DFT results

Calculations on lanthanum hafnium antimonide (LaHfSb) (I4/mmm) with r²SCAN+rVV10 yield a total magnetic moment per atom of 0.00 μB/atom.
With r²SCAN+rVV10, we obtain for Nb3Te5 (P1) a N_4d(EF) of Nb in states/(eV·Nb atom) of 0.42, a N_5s(EF) of Te in states/(eV·Te atom) of 0.005 and a N_5p(EF) of Te in states/(eV·Te atom) of 0.067.
With r²SCAN, we obtain for the Y-Ag-Al compound Y4AgAl (P4/mmm) an Y 4d PDOS per atom integrated over occupied states of 2.1, a barycentre of the filled part of the Y 4d band referenced to the Fermi energy of -1.32 eV, an Ag 4d PDOS per atom integrated over occupied states of 9.7, a barycentre of the filled part of the Ag 4d band referenced to the Fermi energy of -5.19 eV, an Al 3p PDOS per atom integrated over occupied states of 2.3 and a barycentre of the filled part of the Al 3p band referenced to the Fermi energy of -1.84 eV.
Calculations on Ca11(CN2)2N6 (P42/mnm) with r²SCAN with spin–orbit coupling yield a valence-band spin splitting of 0.00 meV, a VB spin-splitting coefficient α of 0.00 eV Å, a spin-splitting energy ΔE (CB) of 0.00 meV and a spin-splitting coefficient αCB of 0.00 eV Å.
Calculations on FeNi3Pt4 (I4/mmm) with r²SCAN yield an interband imaginary permittivity ε″ at 0.5 eV of 72, an interband imaginary permittivity ε″ at 0.75 eV of 59, an interband imaginary permittivity ε″ at 1 eV of 45, an interband imaginary permittivity ε″ at 1.25 eV of 37, an interband imaginary permittivity ε″ at 1.5 eV of 32 and an interband imaginary permittivity ε″ at 2 eV of 27.
With r²SCAN+U, we obtain for Fr4Np3Si4O17 (C2/m) a formation energy from the elements of -3.01 eV/atom.
Calculations on La3N2Se (P-3m1) with r²SCAN yield a reflectance at 450 nm of 25 %, a reflectance at 550 nm of 19 %, a reflectance at 633 nm of 11 % and a reflectance at 650 nm of 10 %.
Calculations on the 193Ir Mössbauer spectrum of TiNiIr2 (P4/mmm) with r²SCAN yield an iridium isomer shift referenced to metallic iridium of 1.03 mm/s.
With r²SCAN, we obtain for MgTi3Rh4 (R-3m) an avg. Bader charge (Mg) of 1.58 e, an avg. Bader charge (Ti) of 1.49 e and an avg. Bader charge (Rh) of -1.51 e.
Calculations on Mn2WO5 (C2/c) with r²SCAN+U yield a formation energy relative to the convex hull of 50 meV per atom and a density of 6.54 g cm⁻³.
Calculations on copper(I) perrhenate (CuReO4) (I41cd) with r²SCAN yield an average QTAIM atomic volume of Cu of 12.5 Å³, an average QTAIM atomic volume of Re of 11.9 Å³ and an average QTAIM atomic volume of O of 16.1 Å³.
Calculations on cesium potassium magnesium fluoride (CsK2Mg2F7) (I4/mmm) with HSE yield a calculated bandgap of 8.66 eV.
With r²SCAN+rVV10, we obtain for iron palladium telluride (FePdTe4) (P2/m) a C11 of 55.0 GPa, a C12 of 33.0 GPa, a C13 of 32.0 GPa, a C22 of 102 GPa, a C23 of 34.6 GPa and a C33 of 106 GPa.
Calculations on Sc6CuZn3 (P21/m) with r²SCAN yield an average QTAIM atomic volume of Sc of 13.4 Å³, an average QTAIM atomic volume of Cu of 29.8 Å³ and an average QTAIM atomic volume of Zn of 27.8 Å³.
With r²SCAN+rVV10, we obtain for KAgHfSe2S (P21/m) a mean atomic volume of 24.3 Å³/atom.
Calculations on ilmenite-type NiMnO3 (R-3) with r²SCAN+U yield an electron effective mass of 4.30 m_e.